DFT results

r2SCAN meta-GGA run on HfInB in P-6m2 finished: formation enthalpy = -0.61 eV atom⁻¹
DFT (PBE) run on Ni5ZnB4 in C2/m finished: bulk modulus K = 214 GPa